Calculated properties

transition-state theory on HSE06-D3(BJ)//r²SCAN+rVV10 run on amorphous SiO2 surface bearing 4.1 OH groups per nm², reaction O-H* + Ru(acac)2(CO)2 → O-Ru(acac)(CO)2* + Hacac (Ru(acac)2(CO)2 = bis(acetylacetonato)dicarbonylruthenium) at a full inhibitor layer of acetic acid (bound by AcOH + OH* → C2H3O2* + H2O; 3.4 per nm²), less one molecule per cell,, 1.45 nm² cell, gas at 10 Pa (remark: not checked against measurements; one patch of a glass that a learned potential made; the slab has a lower form; with estimated vibrations) finished: log10 of the net rate per site in s⁻¹, ignoring competing reactions (150 °C) = -7.6, log10 of the net rate per site in s⁻¹, ignoring competing reactions (250 °C) = -6.8, log10 of the net rate per site in s⁻¹, ignoring competing reactions (350 °C) = -6.3
transition-state theory on r²SCAN+rVV10 run on bare Ru(0001), reaction Ru(EtCp)2 → C14H17Ru* + H* (by C-H scission; Ru(EtCp)2 = bis(ethylcyclopentadienyl)ruthenium) at a full inhibitor layer of butanethiol (bound by BuSH → C4H9S* + ½ H2; 5.7 per nm²), less one molecule per cell,, 1.57 nm² cell, gas at 10 Pa (remark: not checked against measurements; an unconfirmed saddle; assumes that the H is carried off; with estimated vibrations) finished: log10 of the net rate per site in s⁻¹, ignoring competing reactions (150 °C) = -2.2, log10 of the net rate per site in s⁻¹, ignoring competing reactions (250 °C) = -2.1, log10 of the net rate per site in s⁻¹, ignoring competing reactions (350 °C) = -2.0
transition-state theory on HSE06-D3(BJ)//r²SCAN+rVV10 run on amorphous Al2O3 surface bearing 7.2 OH groups per nm², reaction [C6H4N3]* + Mo(CO)6 → [C6H4N3]Mo(CO)5* + CO at a full inhibitor layer of benzotriazole (bound by benzotriazole + OH* → C6H4N3* + H2O; 3.6 per nm²), less one molecule per cell,, 1.11 nm² cell, gas at 10 Pa (remark: not checked against measurements; an unconfirmed saddle; one patch of a glass that a learned potential made; the slab has a lower form; with estimated vibrations) finished: log10 of the net rate per site in s⁻¹, ignoring competing reactions (150 °C) = -9.9, log10 of the net rate per site in s⁻¹, ignoring competing reactions (250 °C) = -8.0, log10 of the net rate per site in s⁻¹, ignoring competing reactions (350 °C) = -6.7
transition-state theory on rev-vdW-DF2//r²SCAN+rVV10 run on bare W(110), reaction [C4H10O3P]H* + Hf(NEtMe)4 → [C4H10O3P]Hf(NEtMe)3* + HNEtMe (Hf(NEtMe)4 = tetrakis(ethylmethylamido)hafnium) at a full inhibitor layer of butylphosphonic acid (bound by BuPO3H2 → PC4H10O3* + ½ H2; 5.4 per nm²), 1.48 nm² cell, gas at 10 Pa (remark: not checked against measurements; from a constrained structure, not a true saddle; the final products' energy is unknown; with estimated vibrations) finished: log10 of the net rate per site in s⁻¹, ignoring competing reactions (150 °C) = -72.7, log10 of the net rate per site in s⁻¹, ignoring competing reactions (250 °C) = -60.2, log10 of the net rate per site in s⁻¹, ignoring competing reactions (350 °C) = -51.7
transition-state theory on optB88-vdW//r²SCAN+rVV10 run on pristine Cu(111), reaction [C6H6N]* + HfCp2Cl2 → Cl* + [C6H6N]Hf(C5H5)2Cl (HfCp2Cl2 = dichlorobis(cyclopentadienyl)hafnium) at a full inhibitor layer of aniline (bound by aniline → C6H6N* + ½ H2; 5.4 per nm²), 1.48 nm² cell, gas at 10 Pa (remark: not checked against measurements; a higher saddle may lie on the way; a surface atom is drawn up, over an unknown barrier; an inhibitor lifts off the surface, over an unknown barrier; an unconfirmed saddle; with estimated vibrations) finished: log10 of the net rate per site in s⁻¹, ignoring competing reactions (150 °C) = -14.4, log10 of the net rate per site in s⁻¹, ignoring competing reactions (250 °C) = -11.9, log10 of the net rate per site in s⁻¹, ignoring competing reactions (350 °C) = -10.1
transition-state theory on HSE06-D3(BJ)//r²SCAN+rVV10 run on amorphous HfO2 surface bearing 6.7 OH groups per nm², reaction O-H* + GaMe3 → O-GaMe2* + CH4 (GaMe3 = trimethylgallium), 1.19 nm² cell, gas at 10 Pa (remark: r2SCAN+rVV10 missed its lab check on sticking probabilities; one patch of a glass that a learned potential made) finished: log10 of the net rate per site in s⁻¹, ignoring competing reactions (150 °C) = 4.3, log10 of the net rate per site in s⁻¹, ignoring competing reactions (250 °C) = 3.9, log10 of the net rate per site in s⁻¹, ignoring competing reactions (350 °C) = 3.1, log10 of the net rate per site in s⁻¹, ignoring competing reactions (450 °C) = 2.5
transition-state theory on rev-vdW-DF2//r²SCAN+rVV10 run on amorphous Si3N4, surface groups: 4.3 NH2/nm² + 4.3 NH/nm², reaction [C11H19O2]* + Ru(EtCp)2 → EtCp* + [C11H19O2]Ru(EtCp) (Ru(EtCp)2 = bis(ethylcyclopentadienyl)ruthenium) at a full inhibitor layer of 2,2,6,6-tetramethyl-3,5-heptanedione (enol) (bound by Hthd + NH2* → C11H19O2* + NH3; 1.7 per nm²), less one molecule per cell,, 1.16 nm² cell, gas at 10 Pa (remark: not checked against measurements; crowded by its periodic images; from a constrained structure, not a true saddle; its edge-sharing tetrahedra may be unusually reactive; one patch of a glass that a learned potential made; the final products' energy is unknown; the reference layer relaxed to a lower form; the slab has a lower form; with estimated vibrations) finished: log10 of the net rate per site in s⁻¹, ignoring competing reactions (150 °C) = -76.6, log10 of the net rate per site in s⁻¹, ignoring competing reactions (250 °C) = -62.2, log10 of the net rate per site in s⁻¹, ignoring competing reactions (350 °C) = -52.5
transition-state theory on rev-vdW-DF2//r²SCAN+rVV10 run on bare TiN(100), reaction [C2H5O]* + Ru(EtCp)(dmpd) → dmpd* + [C2H5O]Ru(EtCp) (Ru(EtCp)(dmpd) = (2,4-dimethylpentadienyl)(ethylcyclopentadienyl)ruthenium) at a full inhibitor layer of ethanol (bound by EtOH → C2H5O* + ½ H2; 6.7 per nm²), less one molecule per cell,, 1.78 nm² cell, gas at 10 Pa (remark: not checked against measurements; from a constrained structure, not a true saddle; the final products' energy is unknown; with estimated vibrations) finished: log10 of the net rate per site in s⁻¹, ignoring competing reactions (150 °C) = -65.6, log10 of the net rate per site in s⁻¹, ignoring competing reactions (250 °C) = -53.3, log10 of the net rate per site in s⁻¹, ignoring competing reactions (350 °C) = -45.0